{"compound": "Ni3Fe", "space_group": "Fm-3m", "method": "r2SCAN", "remark": "doubtful", "electronic density of states near the Fermi level (within about 0.2 eV) [states/eV per atom]": 0.944, "electron spin polarization in an energy window around EF [%]": -67.32}
{"compound": "Co3Pd", "space_group": "Imm2", "system": "-3.6% (010) biaxial strain, out-of-plane dimension fixed", "method": "PBEsol", "electronic density of states near the Fermi level (within about 0.2 eV) [states/eV per atom]": 0.842, "average vF [10⁵ m/s]": 3.474, "electron spin polarization in an energy window around EF [%]": -67.73, "largest on-site spin moment [μ_B]": 1.678, "E_strained − E_unstrained [meV atom⁻¹]": 58.76, "average in-plane stress (tensile positive) [GPa]": -24.95}
{"compound": "ScNbGe2", "space_group": "Pmn2_1", "method": "PBE", "maximum distance from Sc to its first-shell neighbors [Å]": 3.074}
{"compound": "Ru2RhPt", "space_group": "P3m1", "system": "-1.2% uniaxial strain along [1-100]", "method": "PBEsol", "atomic volume [Å³ per atom]": 13.7}